We ran DFT (r2SCAN) on Mg3Zn2In (space group P4/mmm) and found that its theoretical band gap is 0.00 eV.
When the (010) facet of Ga1 Ni4 Ta1 (space group C2/m) (slab thickness = 11.7 Å) is calculated with HSEsol, the theoretical band gap is 0.00 eV.
When a nanosheet of Bi2 Po3 (space group R-3m) (2 ML) is calculated with HSE06+D3(BJ), the theoretical band gap is 0.41 eV.
We ran HISS on the (10-11) facet of Ag2 Ti1 (space group P6/mmm) (slab thickness = 8.9 Å) and found that its theoretical band gap is 0.00 eV.
When the (100) facet of Cs1 Na1 Te1 (space group P4/nmm) (slab thickness = 7.9 Å) is calculated with hybrid DFT (HSE06), the theoretical band gap is 2.27 eV.
We ran hybrid DFT (HSE06) on Ag1 Cu1 S1 Se2 Si1 (space group P2_1) and found that its theoretical band gap is 1.94 eV.
We ran vdW-DF3-opt1 on Au1 Ba1 Mg2 Pt1 (space group I4mm) and found that its theoretical band gap is 0.00 eV.
When the (100) facet of ordered Ga0.2Al0.8P0.2As0.8 (space group Imm2) (slab thickness = 8.0 Å) is calculated with HSEsol, the theoretical band gap is 1.86 eV.